r2SCAN+rVV10 on r2SCAN geometries gives cleavage along a (111) plane doped with In at Au sites in Au (#225) (3.39 In atoms/nm² (1 per 4 primitive surface cells), charge-neutral supercell, cleaved between atomic layers 2.38 Å apart) (remark: not checked against measurements) a change in the work of rigid separation from the pure host value, per indium atom of -0.59 eV, a σ_max of the rigid traction–separation curve (estimated at the r²SCAN peak position) of 12.6 GPa and a relative change in peak traction compared with the pure crystal, estimated at the r2SCAN peak opening of -16.9 %.
r2SCAN meta-GGA predicts that cleavage along a (111) plane doped with In at Si sites in Si (#227) (1.95 In atoms/nm² (1 per 4 primitive surface cells), charge-neutral supercell, cleaved between atomic layers 2.36 Å apart) (remark: not checked against measurements) has a change in the work of rigid separation from the pure host value, per indium atom of -0.56 eV, a critical cleavage stress σ_c for rigid separation of 20.8 GPa and a peak traction change Δσ_max/σ_max,0 relative to the pure crystal of -6.5 %.
RPBE on rescaled r2SCAN geometries gives cleavage along a (111) plane doped with In at Al sites in Al (#225) (3.63 In atoms/nm² (1 per 4 primitive surface cells), charge-neutral supercell, cleaved between atomic layers 2.30 Å apart) (remark: not checked against measurements) a change in the work of rigid separation from the pure host value, per indium atom of -0.58 eV, a σ_max of the rigid traction–separation curve (estimated at the r²SCAN peak position) of 8.40 GPa and a relative change in peak traction compared with the pure crystal, estimated at the r2SCAN peak opening of -22.3 %.